| Compound | Space group | Theory | Density [g/cm³] | Energy above competing phases [meV/atom] | Cohesive energy [eV/atom] |
|---|---|---|---|---|---|
| Rb2PtH4 | I4/mmm | r²SCAN | 4.21 | -37 | 2.84 |